{"compound": "dangling bond on a Si atom back-bonded to three Si, near the interface between SiO₂ and Si-strained Si₀.₇₅Ge₀.₂₅(001)", "system": "0.8 Å into the Si0.75Ge0.25 from interface 2, total charge 0, reaction: Si-H + H′2 → Si-H′ + HH′", "method": "r2SCAN + harmonic transition-state theory", "remark": "one path at one site in one model; only H's modes are counted; no tunnelling; the same calculation in HSE06 missed its lab check", "kH/kD for the forward reaction at 125 °C": 2.5, "kH/kD for the forward reaction at 400 °C": 2.2, "KIE (kH/kD) of the reverse reaction at 125 °C": 2.5, "KIE (kH/kD) of the reverse reaction at 400 °C": 2.2}
{"compound": "carbon dangling bond (C on a top-layer Si site, with three C neighbors) near the interface between SiO₂ and the polar faces of 4H-SiC (model 4)", "system": "0.9 Å into the 4H-SiC from interface 1, the Si face, (0001), of 4H-SiC against SiO2, total charge 0, reaction: C-H + HF → C-F + H2", "method": "r2SCAN + harmonic transition-state theory", "remark": "one path at one site in one model; an end point may not be fully relaxed; more than one step, with one saddle converged; a lower spin state wasn't relaxed; only H's modes are counted; no tunnelling; not checked against measurements", "kH/kD for the forward reaction at 125 °C": 9.9, "kH/kD for the forward reaction at 400 °C": 3.4, "KIE (kH/kD) of the reverse reaction at 125 °C": 2.4, "KIE (kH/kD) of the reverse reaction at 400 °C": 1.9}
{"compound": "an N dangling bond (backed by two Si) near the interface of Si3N4 on the polar faces of GaN", "system": "2.7 Å into the amorphous Si3N4 from interface 1, the Ga face, (0001), of GaN against Si3N4, total charge 0, reaction: N• + H2 → N-H + H", "method": "r2SCAN + harmonic transition-state theory", "remark": "one path at one site in one model; the released atom ends up bonded, not free; only H's modes are counted; no tunnelling; not checked against measurements", "kH/kD for the forward reaction at 125 °C": 3.1, "kH/kD for the forward reaction at 400 °C": 2.4, "KIE (kH/kD) of the reverse reaction at 125 °C": 6.1, "KIE (kH/kD) of the reverse reaction at 400 °C": 3.2}
{"compound": "oxygen vacancy (V_O) close to the interface between amorphous Al₂O₃ and amorphous In₃GaZn₂O₈", "system": "6.6 Å into the amorphous In3GaZn2O8 from interface 2, total charge +2, reaction: H in the O vacancy + H on a nearby anion → the vacancy + H2", "method": "r2SCAN + harmonic transition-state theory", "remark": "one path at one site in one model; only H's modes are counted; no tunnelling; not checked against measurements", "kH/kD for the forward reaction at 125 °C": 2.9, "kH/kD for the forward reaction at 400 °C": 2.0}
{"compound": "nitrogen dangling bond with two N–Si back bonds near the interface between SiO₂ and Si₃N₄", "system": "4.9 Å into the amorphous Si3N4 from interface 1, total charge 0, reaction: N-H → bare N + H on a nearby anion", "method": "r2SCAN + harmonic transition-state theory", "remark": "one path at one site in one model; only H's modes are counted; no tunnelling; not checked against measurements", "kH/kD for the forward reaction at 125 °C": 3.4, "kH/kD for the forward reaction at 400 °C": 2.3, "KIE (kH/kD) of the reverse reaction at 125 °C": 3.6, "KIE (kH/kD) of the reverse reaction at 400 °C": 2.3}
{"compound": "regular Si-N bond near the interface of nitrided SiO2 on Si(001)", "system": "1.5 Å into the amorphous SiO2 from interface 1, total charge 0, reaction: Si-N + H2O → Si-OH + H-N", "method": "r2SCAN + harmonic transition-state theory", "remark": "one path at one site in one model; only H's modes are counted, with one too many at the saddle; no tunnelling; not checked against measurements", "kH/kD for the forward reaction at 125 °C": 1.8, "kH/kD for the forward reaction at 400 °C": 1.4, "KIE (kH/kD) of the reverse reaction at 125 °C": 1.5, "KIE (kH/kD) of the reverse reaction at 400 °C": 1.2}
{"compound": "near-interface Si dangling bond with two Si and one Ge back-bonds in the HfO₂/SiO₂/Si-strained Si₀.₇₅Ge₀.₂₅(001) stack", "system": "0.4 Å into the Si0.75Ge0.25 from interface 1, the upper (001) face of Si0.75Ge0.25 against SiO2, total charge 0, reaction: Si-H → bare Si + H on a nearby anion", "method": "r2SCAN + harmonic transition-state theory", "remark": "one path at one site in one model; only H's modes are counted; no tunnelling; the same calculation in HSE06 missed its lab check", "kH/kD for the forward reaction at 125 °C": 2.2, "kH/kD for the forward reaction at 400 °C": 1.7, "KIE (kH/kD) of the reverse reaction at 125 °C": 5.1, "KIE (kH/kD) of the reverse reaction at 400 °C": 2.8}
{"compound": "an O vacancy near the interface of amorphous SiO2 on rutile SnO2(101)", "system": "0.3 Å into the rutile SnO2 from interface 1, total charge +1, reaction: H in the O vacancy → the vacancy + H on a nearby anion", "method": "r2SCAN + harmonic transition-state theory", "remark": "one path at one site in one model; only H's modes are counted; no tunnelling; not checked against measurements", "kH/kD for the forward reaction at 125 °C": 1.8, "kH/kD for the forward reaction at 400 °C": 1.5}